H impurity at an interstitial site in the Σ75 asymmetric GB of fcc Cu, θ = 52.2°, (3 4̄ 0)/(2 1̄1 10), MLIP stability rank 3/151 (rank 1 most stable), solute coverage 1.04 atoms/nm² by LAK + Landauer transport (remark: the same calculation in r2SCAN missed its lab check on pure metals' clean boundaries; may depend on the cell's size; may not be converged) → specific resistance added to the clean boundary's 0.003 fΩ m², specific resistance 0.205 fΩ m², mean electron reflection probability 19.3 %, Landauer conductance per area 0.9413 ×10¹⁵ S/m²
Mg at the Σ3 (112)[1-10] symmetric tilt grain boundary (coherent twin) in bcc Mo, substituting for Mo, 1.37 solute atoms per nm² by LAK + Landauer transport (remark: the same calculation in r2SCAN missed its lab check on pure metals' clean boundaries; the solute hardly binds there; the solute's site lies off the boundary plane; may not be converged) → specific resistance added to the clean boundary's 0.108 fΩ m², specific resistance 0.784 fΩ m², mean electron reflection probability 47.5 %, Landauer conductance per area 0.6055 ×10¹⁵ S/m²
O at an interstitial site of the Σ9(221)[11̄0] STGB in NiAl with the CsCl structure, solute coverage of 4.06 nm⁻² by r²SCAN + Landauer transport (remark: this method missed its lab check on pure metals' clean boundaries; a lower structure may exist; may not be converged) → specific resistance added to the clean boundary's 0.010 fΩ m², specific resistance 1.13 fΩ m², mean electron reflection probability 54.4 %, Landauer conductance per area 0.4827 ×10¹⁵ S/m²
Si substituting for Al at the Σ5 (310)[001] symmetric tilt grain boundary in L12 Al3Sc, 0.95 solute atoms per nm² by PBEsol + Landauer transport (remark: the same calculation in r2SCAN missed its lab check on pure metals' clean boundaries; may not be converged) → specific resistance added to the clean boundary's 0 fΩ m², specific resistance 1.75 fΩ m², mean electron reflection probability 50.5 %, Landauer conductance per area 0.2879 ×10¹⁵ S/m²